| Compound | Space group | Method | Mean distance from Cs to its 6 nearest neighbours [Å] | Mean distance from Rb to its 6 nearest neighbours [Å] |
|---|---|---|---|---|
| monoclinic CsRbIn2Br4 | C2 | r2SCAN meta-GGA | 3.557 | 3.519 |